Computed values

the reaction MoCl5* → MoCl4* + Cl* on Mo(110) precovered with 10.7 O per nm², 1.12 nm² cell | harmonic transition-state theory on rev-vdW-DF2 (remark: this method missed its lab check on clean surfaces' barriers; the layer has a lower arrangement that the search missed; the layer rearranges into a higher form than its reference, and a lower one may exist; further bonds break past the saddle) | log₁₀ of the reaction probability per gas-surface collision at 300 °C, without blocking by the layer 0.0
MoCoB (space group No. 62), r²SCAN meta-GGA geometry, axes labelled c, a, b from longest to shortest | r2SCAN + Boltzmann transport with a constant relaxation time (remark: this method missed its lab check on Hall coefficients for a constant mean free path) | ordinary Hall effect (OHE) coefficient in a weak a-axis magnetic field at 295 K (negative for electrons) 9.96 ×10⁻¹⁰ m³/C | ordinary RH (B ∥ b, B → 0, 295 K) 14.5 ×10⁻¹⁰ m³/C | ordinary weak-field Hall coefficient at 295 K with the field along the c axis (negative for electron-like carriers) -5.38 ×10⁻¹⁰ m³/C | ordinary ⟨RH⟩ (295 K, B → 0, orientation average) 6.37 ×10⁻¹⁰ m³/C